DFT results

## CaLaCo4As4 [P4/mmm]
SevenNet-0 (machine-learned potential) results
enthalpy of formation: -0.70 eV per atom